1. Co(C₄H₆N₈)(N₃)₂ in P1̄: r2SCAN+rVV10 shifted to the HSE06 gap refractive index at long wavelengths 1.81, electronic permittivity 3.27, refractive index at 589 nm 1.85, birefringence at long wavelengths 0.605, birefringence at 589 nm 0.659, Abbe number 28